Calculated properties

YScN2 (yttrium scandium nitride) (I41/amd) / PET-OMat-S+D3(BJ) (machine-learned potential) / frequency of the lowest Γ-point optical mode (negative values denote imaginary frequencies): 70.89 cm-1
B1 Br1 N2 Sr2 (R-3m) / DFT-PBEsol / frequency of the lowest Γ-point optical mode (negative values denote imaginary frequencies): 52.61 cm-1 / average high-frequency dielectric constant: 3.687 / mean long-wavelength refractive index: 1.920 / extraordinary minus ordinary refractive index: 0.088
IrO2 (iridium oxide) (P42/mnm), uniaxially strained by -2% along [001] / DFT (r2SCAN) / frequency of the lowest Γ-point optical mode (negative values denote imaginary frequencies): 170.0 cm-1
rutile TiO2 (P42/mnm), +1% biaxial strain in the (001) plane / r2SCAN+D3(BJ) / frequency of the lowest Γ-point optical mode (negative values denote imaginary frequencies): 67.63 cm-1 / average high-frequency dielectric constant: 6.950 / mean long-wavelength refractive index: 2.636 / extraordinary minus ordinary refractive index: 0.250; vs observed: unstrained TiO2 (rutile, P42/mnm): electronic permittivity = 7.37 (weighted mean over directions), refractive index = 2.7 (in air), size of the birefringence = 0.2871 (single crystal, at 589 nm, positive uniaxial)
Al2PAs (R3m), +2% biaxial strain in the (0001) plane / DFT-PBEsol / frequency of the lowest Γ-point optical mode (negative values denote imaginary frequencies): 86.95 cm-1 / average high-frequency dielectric constant: 9.038
ordered Mg0.5Zn0.5Te (P-4m2) / DFT-PBEsol / frequency of the lowest Γ-point optical mode (negative values denote imaginary frequencies): 50.64 cm-1
Rb2Se (rubidium selenide) (Fm-3m), in the unit cell of Rb2S / DFT-PBEsol / frequency of the lowest Γ-point optical mode (negative values denote imaginary frequencies): 89.89 cm-1 / average high-frequency dielectric constant: 3.477 / mean long-wavelength refractive index: 1.865 / extraordinary minus ordinary refractive index: 0.000
C5 Si3 (P-43m), -2.25% biaxial strain in (001), no Poisson relaxation / PBE+D3 / frequency of the lowest Γ-point optical mode (negative values denote imaginary frequencies): 388.8 cm-1